First-principles data

[SCAN] ordered In0.25Ga0.75N [Pm], +2% axial strain in the [010] direction: directionally averaged hole effective mass (harmonic mean) = 0.369 m_0, energy difference ΔE with respect to the unstrained lattice = 2.985 meV per atom, uniaxial stress (tension positive) = 4.928 GPa